We ran HSEsol on a 2D sheet of FeNb₂S₆ and found that its highest spin moment of any atom is 2.995 Bohr magnetons.

When a (110)-oriented SnCoGe surface (F4̄3m) (18.7-Å-thick slab) is calculated with DFT (LDA) (remark: doubtful: it includes the strain energy of another functional's geometry), the specific surface energy is 1.24 J/m^2.

We ran hybrid DFT (HSE06) on Si substituting for N in NaTaN2 (I-42d) (1 in 16) (remark: doubtful) and found that its computed widest DOS gap near the Fermi level E_F is 1.184 eV.

When a Hf-on-Ag substitution in phi-AgIn₂ (1 out of 8) is calculated with r2SCAN+D3(BJ)+SOC, the energy of substitution is 0.34 eV.

When Ir₃Rh (I4/mmm) is calculated with MACE-MPA-0 (machine-learned potential), the V/N is 14.3 Å³/atom.

When a neutral missing Co atom in TaCo₂Cu (P4/mmm) (32-atom host supercell) is calculated with DFT (r2SCAN), the avg. 1NN radial relaxation around the defect (+ outward, − inward) is -0.010 angstrom and the largest host-atom relaxation distance is 0.052 angstrom.

When Cd substituting for Au (14-fold site) in LaScAu4In2 (R-3m) (1 in 16) is calculated with DFT (r2SCAN), the energy of substitution is 0.62 eV.

We ran hybrid DFT (HSE06) on a neutral O vacancy (site 2 of 4) in Na2MnSiO4 (Pc) (32-atom cell) and found that its computed widest DOS gap near the Fermi level E_F is 3.348 eV, its computed HOMO-LUMO energy gap ΔE_HL is 3.348 eV, its total magnetization of the cell is 20 Bohr magnetons and its highest spin moment of any atom is 4.239 Bohr magnetons.

We ran BEEF-vdW on a 2D sheet of NbMo₂Se₆ and found that its EA is 5.60 eV.

When a neutral missing Ga atom in Ca₅GaGe₂ (I4/mcm) (32-atom supercell, referenced to the pure elements) is calculated with mBEEF (remark: doubtful: it includes the strain energy of another functional's geometry), the E_f is 0.99 eV.

When a Ti-on-Cr substitution (site 2 of 2) in trichromium dicarbide (Cr₃C₂) (Cmcm) (1 out of 18) is calculated with DFT (PBEsol), the energy of substitution is -1.06 eV.

When an Ag-on-Ru substitution (site 3 of 4) in Ru₇Rh₂Pt (P6̄m2) (14.3% Ag doping) is calculated with DFT (r2SCAN), the unit-cell parameter a is 2.717 angstrom, the c-axis length is 22.04 angstrom, the mean dopant-site bond length (CN = 12) is 2.799 angstrom and the relative change in mean atomic volume is 2.530 %.

We ran hybrid DFT (HSE06) on Pb₇S₃Se₃Te (P1) and found that its computed widest DOS gap near the Fermi level E_F is 0.869 eV and its computed HOMO-LUMO energy gap ΔE_HL is 0.869 eV.

We ran DFT (r2SCAN) on a (010)-oriented Sc₆SiSe₃S₂ surface (C2/m) (16.8-Å-thick slab) and found that its WF is 2.83 eV.

When a (001)-oriented FeCo₄Ni₄ surface (I4/mmm) (6.9-Å-thick slab) is calculated with DFT (PBEsol), the density of states N(E) averaged over approximately E_F ± 0.2 eV is 1.315 states/eV per atom, the DOS spin polarization near E_F is -72.79 % and the highest spin moment of any atom is 2.947 Bohr magnetons.

We ran rev-vdW-DF2 on a (010)-oriented La₂WMoC₃ surface (Cm) (8.5-Å-thick slab) and found that its WF is 3.20 eV.